Computed values

rev-vdW-DF2//r2SCAN+rVV10 predicts that the reaction Ru(tmm)(CO)3 → C7H5O3Ru* + H* (by C-H scission; Ru(tmm)(CO)3 = tricarbonyl(trimethylenemethane)ruthenium) at a full inhibitor layer of butanal (bound by butanal → C4H7O* + ½ H2; 3.8 per nm²), less one molecule per cell, on clean Ru(0001) (slab cell with a surface area of 1.57 nm²) (remark: not checked against measurements; the inhibitors move aside, over an unknown barrier) has a ΔE_r for forming the adsorbed products from the non-interacting reactants of -0.67 eV.